With HSE06 on r2SCAN geometries, we obtain for an O atom (bonded to 3 In and 1 Zn at 1.86 to 2.33 Å) in amorphous phase of In-Ga-Zn-O with 5:1:3 cation stoichiometry (melt-quench model no. 3, without defects) (remark: such values missed their lab check; a learned potential made the glass; the sign means little, as η is near 1) a C_Q(¹⁷O) of -1.50 MHz.
Calculations on the gas-phase reaction CH3CH(CH3)CHC(CH3)CH3 → Hdmpd + H2 (Hdmpd: 2,4-dimethyl-1,3-pentadiene) with transition-state theory on ωB97M(2)//PBE0-D3(BJ) with Lindemann falloff (remark: the same calculation in ωB97M-V missed its lab check on main-group rates) yield a common logarithm of the gas-phase rate coefficient in s⁻¹ at 300 °C, N2 pressure 100 Pa of -12.5.
Calculations on the gas-phase dissociation Si(tBu)F3 → SiF3 + tBu with ωB97M-V//ωB97X-D3(BJ) (remark: not checked against measurements) yield a bond cleavage energy at 0 K of 3.99 eV.
With HSE06 (relaxed in HSE06), we obtain for the N_O defect in a-In-Ga-Zn-O with a cation ratio of In:Ga:Zn = 2:3:1 (oxygen site, original nearest neighbors: Ga 1.83 Å, In 2.01 Å, In 2.33 Å) (remark: a learned potential made the glass; not checked against measurements, and a related check on crystals missed; the RPA puts such levels lower in energy; one site in one model) a (+1/-1) defect level below the bottom of the conduction band of 1.18 eV.
Calculations on an O atom (bonded to 1 In and 3 Zn; 3.52 Å from the defect) at interstitial H (charge -1; as H on metal; nearest metals In at 1.9 Å, In at 1.9 Å, In at 3.1 Å, Zn at 3.1 Å and Zn at 3.2 Å) in a-InZnO (In:Zn = 1:2) with HSE06 on r2SCAN geometries (remark: such values missed their lab check; a learned potential made the glass; usually not the lowest form at this charge) yield a C_Q(¹⁷O) of -1.60 MHz.
Calculations on an N atom (bonded to 2 H and C, and to Ir of the surface) of intact adsorbed aniline on (2×2) phase of fcc-site O on Ir(111) at 1/4 ML coverage (areal coverage of 0.98 per square nanometer) with PBEsol ΔSCF on r2SCAN+rVV10 geometries (remark: not checked against measurements; a bond of the surface opens) yield a core-level N 1s binding-energy shift (relative to N bonded to 2 H and C in gaseous aniline, after adding the adsorbate-free surface's work function) of 0.79 eV.
With hybrid DFT (HSE06), we obtain for a rhodium dopant on a silicon site in sinoite (disilicon dinitride oxide) a no-phonon line energy for electron trapping by the defect in charge state 0 of 3.83 eV, a relaxation energy for electron capture in charge state 0 of 0.99 eV, a mean energy of the phonons coupled to electron capture by a center of charge 0 of 88 meV, a classical ΔEb for nonradiative electron capture at charge 0 of 2.03 eV, an emission maximum assuming radiative electron capture by a center of charge 0 of 2.84 eV and an emission FWHM at room temperature for electron capture in charge state 0 of 0.72 eV.
Calculations on the nitrogen-silicon pair (N(O)–Si(In)) in bixbyite indium sesquioxide (charge 0, C1 symmetry, local vibrational mode: the 3rd highest of 7 found about its light atoms) with DFT (r2SCAN) (remark: the structure may be metastable in r2SCAN) yield a fraction of the mode's kinetic energy on a nearby O atom (larger contribution of 2 such atoms) of 0.27, a kinetic energy distribution (KED) fraction for the Si atom in the defect of 0.23, a normalised kinetic energy distribution (KED) weight of the O atom contributing less to the mode out of 2 nearby of 0.12, a mode kinetic energy fraction on O at 1.72 Å from the defect Si atom (higher value of 2 such neighbors) of 0.10, a kinetic energy distribution (KED) fraction for the more weakly contributing of 2 O atoms located 1.72 Å from the defect Si of 0.07 and a modal KE fraction (O neighbour, 1.71 Å from defect Si) of 0.05.
With r2SCAN+rVV10, we obtain for tetragonal (P42/nmc) ZrO2 with Ge on 12.5% of the cation sites, the dopants occupying adjacent cation planes in turn, normal to the b axis of the polar phase (Zr28Ge4O64 supercell, cell shape and volume relaxed to zero stress) (remark: not checked against measurements) a ⟨ε∞⟩ of 5.01.
With optB88-vdW//rev-vdW-DF2, we obtain for *SiCH3 → *CH3 + *Si on Mo(110) predosed with carbon to 12.5 atoms nm⁻² (supercell area of 1.12 nm²) (remark: the same calculation in rev-vdW-DF2 missed its lab check on clean surfaces' barriers; the surface itself rearranges; the layer rearranges into a lower form than its reference; the layer has a lower arrangement that the search missed; the barrier may be too high, as the path starts above the reactants' lowest state; counts from the reactant's rearranged layer; the top may be too high, as its layer is in a higher form than the reactant's; may include a further rebuilding of the surface; the barrier may be too low, as DFT didn't follow the whole path) a forward activation barrier from the adsorbed reactant of 1.79 eV.
Calculations on NiO(acac)* → Ni(acac)* + O* on the Ni(111) surface (acac: acetylacetonate) with harmonic transition-state theory on RPBE//rev-vdW-DF2 yield a log10(k1/s⁻¹), forward step, T = 200 °C of 12.9, a log10(k1/s⁻¹), forward step, T = 300 °C of 12.9, a log10(k1/s⁻¹), forward step, T = 400 °C of 12.9 and a log10 of the reverse rate coefficient in s⁻¹ per surface site at 300 °C, for unit coverages of the reacting species of 5.6.
With B2GP-PLYP-D3(BJ)//ωB97X-D3(BJ), we obtain for the gas-phase dissociative ionization e⁻ + SrCp2 → SrCp + Cp⁺ + 2 e⁻ (remark: not checked against measurements) a thermodynamic threshold energy at 0 K of 12.11 eV.
Calculations on an isolated MgO(100) slab of 8 cation planes built from the B1 (Fm-3m) phase (uncovered surfaces) with one-shot HSE06 on r2SCAN+rVV10 orbitals and geometries (remark: not checked against measurements) yield an E_surf (mean of both faces) of 1.0 J/m² and an energy relative to the bulk rock salt (Fm-3m) phase of 134.1 meV per cation.
With a collision-limit estimate on CCSD(T)//PBE0-D3(BJ) with Lindemann falloff, we obtain for the gas-phase reaction cyclo[C(C(CH2)(CH3))CHCHC(CH3)CHCH] → cyclo[C(C(CH2)2)CHCHC(CH3)CHCH] + H (remark: not checked against measurements; the program warned about an electronic state) an upper bound on the rate constant as log10(k/s⁻¹), 300 °C, 100 Pa N2 of -17.7.
Calculations on Cl atom elimination from ZnFCl upon gas-phase electron capture to leave the ZnF⁻ anion with r2SCAN-D4//ωB97X-D3(BJ) (remark: not checked against measurements) yield a thermodynamic threshold energy at 0 K of 2.47 eV.
Calculations on the etch step (*O)3Si(OH) + HCl(g) → (*O)2SiCl(OH) + *OH (HCl breaking the Si-O back bond) on amorphous SiO2 with 2.1 OSiMe3 and 2.1 OH per nm² (at the Si that starts bonded to O at 1.61, O at 1.61, O at 1.62 and O at 1.65 Å, whose 1.65 Å bond breaks, 1.45 nm² cell) with HSE06-D3(BJ)//r2SCAN+rVV10 (remark: not checked against measurements; one patch of a glass that a learned potential made; one site of one small amorphous model; the reference surface relaxed to a lower form) yield an initial-state adsorption energy Ead (negative for binding) of -0.32 eV, a relative energy of the product (separated reactants = 0) of 1.51 eV and a net energy change from non-interacting reactants to product at the preferred site among those tested of -0.15 eV.